Simulation summary

NaZr2N3 (space group Immm, no. 71)
functional: DFT (PBEsol)
static εr: 82